First-principles data

trigonal AlBe3CuO5 [P3m1, no. 156] | r2SCAN+U | compression modulus 207 GPa